First-principles data

clean GaAs(110) slab, Al atom (bonded to 3 C, and to As of the surface) of intact adsorbed AlEt3, surface concentration Γ = 0.74 nm⁻²
functional: r2SCAN ΔSCF on r2SCAN+rVV10 geometries
remark: its lab check passed, but had no case like this; partly dissociated, with a bond stretched by over 18%; its calibration, in a metal, may not carry over
Al 2p3/2 binding energy (referenced to the vacuum level of the adsorbate-free surface, calibrated to one measured line): 78.11 eV

hexagonal La<sub>2</sub>O<sub>3</sub>(0001) hydroxylated to 10.0 OH groups/nm², Al atom (in C2H6Al; bonded to 2 C, and to 2 O of the surface) of the adsorbed product of the step O-H* + AlMe3 → O-AlMe2* + CH4, surface concentration Γ = 0.83 nm⁻²
functional: HSE06 ΔSCF on r2SCAN+rVV10 geometries
remark: its lab check passed, but had no case like this; one of several forms of this termination; the surface is metastable, as it has a lower form; its calibration, in a metal, may not carry over; the product may have lower forms; a little less sure, as it converged slowly
Al 2p3/2 binding energy (referenced to the vacuum level of the adsorbate-free surface, calibrated to one measured line): 76.18 eV

clean AlN(10-10) slab, surface Al atom (bonded to 4 N, and to Zr of the adsorbate; 1.0 Å below the adsorbate-free surface's top heavy atom) beside reacted ZrCp(NMe2)3 (split into C9H17N2Zr (on Al and N) and C2H6N (on Al)), surface concentration Γ = 0.59 nm⁻²
functional: r2SCAN ΔSCF on r2SCAN+rVV10 geometries
remark: its lab check passed, but had no case like this; its calibration, in a metal, may not carry over; other products may be lower
Al 2p3/2 binding energy (referenced to the vacuum level of the adsorbate-free surface, calibrated to one measured line): 77.73 eV

bare Al(111), surface Al atom (bonded to 6 Al, and to Cl and W of the adsorbate; 0.4 Å above the adsorbate-free surface's top heavy atom; one of 2 alike) beside intact adsorbed WCl5, coverage 0.91 per nm²
functional: PBEsol ΔSCF on r2SCAN+rVV10 geometries
remark: its lab check passed, but had no case like this; may be in another magnetic state
Al 2p3/2 binding energy (referenced to the Fermi level, calibrated to one measured line): 72.82 eV
Al 2p3/2 binding energy shift relative to the substrate peak: 0.17 eV

a-HfO<sub>2</sub> (6.7 OH/nm²), Al atom (in AlCl2; bonded to 2 Cl, and to 2 O of the surface) of the adsorbed product of the step O-H* + AlCl3 → O-AlCl2* + HCl, surface concentration Γ = 0.84 nm⁻²
functional: r2SCAN ΔSCF on r2SCAN+rVV10 geometries
remark: its lab check passed, but had no case like this; one small patch, and a learned potential made the glass; its calibration, in a metal, may not carry over; the product may have lower forms
Al 2p3/2 binding energy (referenced to the vacuum level of the adsorbate-free surface, calibrated to one measured line): 78.78 eV

pristine (0001) facet of α-phase Al<sub>2</sub>O<sub>3</sub>, surface Al atom (bonded to 3 O, and to Cl of the adsorbate; 0.4 Å above the adsorbate-free surface's top heavy atom; Al-O 1.72 to 1.76 Å, Al-adsorbate Cl 2.20 Å) beside intact adsorbed SnCl4, surface concentration Γ = 0.73 nm⁻²
functional: HSE06 ΔSCF on r2SCAN+rVV10 geometries
remark: its lab check passed, but had no case like this; partly dissociated, with a bond stretched by over 18%; its calibration, in a metal, may not carry over; at best metastable, as a reacted form is lower
Al 2p3/2 binding energy (referenced to the vacuum level of the adsorbate-free surface, calibrated to one measured line): 78.33 eV